hexagonal TiB2 was studied in DFT (PBEsol), where its DOS within ~0.4 eV of E_F equals 0.138 states/eV per atom, its direction-averaged ω_p equals 3.589 eV, its free-carrier plasma energy in the ab plane equals 3.696 eV, its direction-averaged resistivity scaling figure of merit (ρ_0λ) equals 22.92 10⁻¹⁶ Ω m², its bulk resistivity × MFP, basal plane equals 21.05 10⁻¹⁶ Ω m² and its ρ × λ parallel to the c axis equals 27.87 10⁻¹⁶ Ω m².

Sr10MgCd (I4/mmm) (on the lattice of Ca10MgCd) was studied in PBEsol+U+SOC, where its DOS within ~0.4 eV of E_F equals 1.155 states/eV per atom.

Within DFT (PBEsol), TiMo5 (P-1) is found to have a DOS within ~0.4 eV of E_F of 0.587 states/eV per atom.

Within DFT (PBEsol), ordered Ti2BiSb2.5As0.5 (Amm2) (+2.4% (010) biaxial strain, out-of-plane dimension fixed) is found to have a DOS within ~0.4 eV of E_F of 0.497 states/eV per atom, a strain energy of 16.33 meV atom⁻¹ and an average of the two in-plane principal stresses (tension taken as positive) of 4.829 GPa.

In5AlN3As3 (P3m1) was studied in rev-vdW-DF2, where its DOS within ~0.4 eV of E_F equals 0.110 states/eV per atom.

Within DFT-LDA, ordered Zr0.5Ti0.5Si (Pmc21) is found to have a DOS within ~0.4 eV of E_F of 0.367 states/eV per atom.

LaNi3Cu2 (P6/mmm) was studied in DFT-LDA, where its DOS within ~0.4 eV of E_F equals 0.662 states/eV per atom.

Within r2SCAN meta-GGA, Ni3Ga (Pm-3m) is found to have a DOS within ~0.4 eV of E_F of 0.657 states/eV per atom, a spin polarization P close to the Fermi level of -51.56 %, a highest zone-center phonon frequency of the computed cell of 295.2 1/cm and a maximum site-projected spin moment of 0.361 μB.

ordered BaSr0.5Ca3.5Mg (I4mm) was studied in HSE06 hybrid DFT, where its DOS within ~0.4 eV of E_F equals 0.898 states/eV per atom.

Within r²SCAN+D3(BJ)-ATM, CuAl2O4 spinel (remark: doubtful: the cell's symmetry or starting geometry may have kept it from a lower structure) is found to have a DOS within ~0.4 eV of E_F of 0.425 states/eV per atom.

ordered Sn0.25Ge1.75C (P3m1) (+1% [11-20] uniaxial strain) was studied in DFT (PBEsol), where its DOS within ~0.4 eV of E_F equals 0.169 states/eV per atom, its strain energy equals 0.865 meV atom⁻¹ and its uniaxial tensile stress (negative in compression) equals 1.683 GPa.

ordered Ta2.5Nb1.5Pt (Amm2) was studied in rev-vdW-DF2, where its DOS within ~0.4 eV of E_F equals 1.026 states/eV per atom.

Within mBEEF, Ca2PdPtGa4Sn2 (Amm2) is found to have a DOS within ~0.4 eV of E_F of 0.349 states/eV per atom and a mixing energy relative to CaPdGa2Sn and CaPtGa2Sn in the I4mm structure of 0.552 meV atom⁻¹.

θ-Al2Cu (I4/mcm) was studied in r²SCAN+SOC, where its DOS within ~0.4 eV of E_F equals 0.319 states/eV per atom.

MgRhN (P4/mmm) was studied in HSE06 hybrid DFT, where its DOS within ~0.4 eV of E_F equals 0.394 states/eV per atom and its highest zone-center phonon frequency of the computed cell equals 795.4 1/cm.

Ti2VC2Si (P-6m2) was studied in MS-B86bl, where its DOS within ~0.4 eV of E_F equals 0.403 states/eV per atom.